Computed values

According to harmonic transition-state theory on r2SCAN+rVV10//rev-vdW-DF2, the surface reaction CoH(ads) → Co(ads) + H(ads) on Co(0001) (remark: the same calculation in rev-vdW-DF2 missed its lab check on barriers; the saddle is mainly another motion than the bond's breaking) has a lg(k_fwd/s⁻¹) at 200 °C of 11.9, a lg(k_fwd/s⁻¹) at 300 °C of 12.1, a lg(k_fwd/s⁻¹) at 400 °C of 12.3 and a log₁₀(k_−1/s⁻¹), reverse step, per site with θ = 1 for each reacting adsorbate, T = 300 °C of 9.5.
According to DD-r2SCAN, substitutional Ru on the Ge site in argutite (GeO₂) (lowest-energy configuration for each charge state) (remark: not checked against measurements) has a (-1/0) acceptor level above the valence band of 3.55 eV, a pressure dependence of the (0/-1) level above EV, d(ET − EV)/dP of 13 meV/GPa and a d(EC − ET)/dp, 0/-1 level of 39 meV/GPa.
According to PBEsol on r2SCAN geometries, Cu impurity in NiAl (Pm3̄m, #221) (chemical potentials bounded by the elemental phases or spontaneous vacancy formation, competing compounds not considered) (remark: the same calculation in r2SCAN missed its lab check) has an equilibrium activation energy Q for diffusion via Al vacancies in the Ni-rich limit, measured from its lowest-energy site of 3.26 eV and an activation energy for Al-vacancy-mediated diffusion at equilibrium under Al-rich conditions, referenced to the most stable site of 5.64 eV.
At the r2SCAN level, Nb2B3 (Cmcm) (r2SCAN structure, axes c < a < b) shows a Sharvin conductance per unit area through the (001) plane of 0.810 ×10¹⁵ S/m², a Sharvin conductance per unit area through the (100) plane of 0.712 ×10¹⁵ S/m², a Sharvin conductance per unit area through the (010) plane of 0.561 ×10¹⁵ S/m², a Sharvin conductance per unit area through the (110) plane of 0.709 ×10¹⁵ S/m², a Sharvin conductance per unit area through the (101) plane of 0.733 ×10¹⁵ S/m² and a Sharvin conductance per unit area through the (011) plane of 0.807 ×10¹⁵ S/m².